Computed values

[PBE0] KNaRbSb [#216]: calculated band-gap energy = 1.9 eV
[GFN1-xTB (tight binding)] MoS3Se5W3 [#156], 3 GPa: lowest zone-center optical phonon frequency (negative if imaginary) = 20.67 cm-1
[DFT-HSE06] SnBiF5 [C2/c]: calculated band-gap energy = 4.0 eV
[DFT-PBEsol] CsSe2Y [#166]: Debye temperature derived from elastic moduli = 225.1 K
[GW (G₀W₀@r²SCAN)] Au2Br4CsRb5 [#12], (001) biaxial strain, ε = -1.5%: calculated band-gap energy = 5.5 eV
[DFT-HSE06] BeZn3S4 [P-43m]: conduction-band effective mass = 0.24 m₀
[r²SCAN+D3(BJ)] S2Se4Sn2Te [#5]: density ρ = 5.300 g/cm³, average nearest-neighbor distance = 2.647 angstrom, cell parameter a = 6.589 angstrom, lattice parameter b = 11.45 angstrom, unit-cell parameter c = 6.189 angstrom, conventional unit cell angle β = 90.89 deg
[rVV10] oxygen (O) [#63]: calculated smallest direct gap = 1.302 eV
[DFT-r2SCAN] Al2Cu3Mo [#123] (remark: without LO-TO splitting): top zone-centre optical mode = 306 cm-1
[DFT-r2SCAN] IrRuSi2Zr [#119], in the ZrRuCoSi2 lattice: room-temperature resistivity = 16 μΩ-cm
[DFT (LDA)] Rh2Sb2Sr [#154]: average volume per atom = 23 Å³/atom
[PET-OMat-S (machine-learned potential)] AlGa2Mo [#139]: average volume per atom = 15 Å³/atom
[DFT (LDA)] Al4Co [#166]: average volume per atom = 14 Å³/atom
[PET-OMAD-S (machine-learned potential)] Cs3H4KPt2 [#115]: average volume per atom = 28 Å³/atom
[DFT-PBEsol] TiWRhAl3 [Amm2]: lowest zone-center optical phonon frequency (negative if imaginary) = 134.5 cm-1
[PET-MAD-S 1.6 (machine-learned potential)] AlCuZr2 [#139] (remark: without LO-TO splitting): top zone-centre optical mode = 339 cm-1
[DFT-PBEsol] AlGaP3Tl [#156]: average volume per atom = 22 Å³/atom
[HSE06+D3(BJ)] Cl6PtS2 [#2], 8 GPa (remark: without LO-TO splitting): top zone-centre optical mode = 542 cm-1
[DFT-PBEsol] CIn3N3Si [#6] (remark: doubtful): static dielectric constant κ = 13
[DFT-HSE06] BaTiS3 [R-3c], on the lattice of BaHfS3: average nearest-neighbor distance = 2.657 angstrom, mean bond length between the Ti site and its 6 nearest neighbours = 2.502 angstrom
[HISS] MgScCuSn [F-43m]: lowest zone-center optical phonon frequency (negative if imaginary) = 86.32 cm-1
[DFT-r2SCAN] NVW [#74]: calculated band-gap energy = 0.0 eV
[BEEF-vdW] Cs2BaCd2Se4 [C2/m], +2.4% uniaxial strain along [100]: average volume per atom = 38 Å³/atom
[MS0] AlAuCuHf [#216]: average volume per atom = 16 Å³/atom